DFT results

InAcSe$_{2}$ [P2$_{1}$/m]; GGA-PBEsol; static dielectric constant: 27
Ca2SnGeSe4 [P2/m], -1.5% biaxial strain in the (001) plane; GGA-PBEsol (remark: doubtful); static dielectric constant: 47
ZrCa$_{6}$Se$_{8}$ [Fm$\bar{3}$m], -2.4% biaxial strain in the (111) plane; r²SCAN; static dielectric constant: 12
rhombohedral AlLuY2O6 [R-3, No. 148], -1% isotropic strain within the (10-10) plane; r²SCAN; static dielectric constant: 19